Computed values

CaF2 (calcium fluoride) (Fm-3m)
functional: RPBE
electron band mass: 0.55 m₀

NaScSe2 (R-3m)
functional: PW91
electron band mass: 0.65 m₀

dolomite (CaMgC2O6), biaxially strained by -2% in the (0001) plane
functional: DFT (PBE)
remark: doubtful
electron band mass: 1.98 m₀

zinc-blende SiGe (F-43m), -0.5% biaxial strain in the (001) plane
functional: GFN1-xTB (tight binding)
electron band mass: 0.30 m₀